First-principles data

We ran SevenNet-l3i5 (machine-learned potential) on HfNbO₈Ti₂ (space group P4̄m2, no. 115) and found that its formation energy is -2.88 eV/atom. When HfZrN2 (space group Cm) is calculated with GGA-PBE, the formation energy is -1.76 eV/atom. We ran SevenNet-0 (machine-learned potential) on ordered Mg₀.₂₅Zn₀.₇₅O (space group P3m1, no. 156) and found that its formation energy is -1.77 eV/atom. When S₆W₂Zr (space group P3̄m1, no. 164) is calculated with PBE+rVV10L (remark: doubtful: it includes the strain energy of another functional's geometry), the formation energy is -0.85 eV/atom.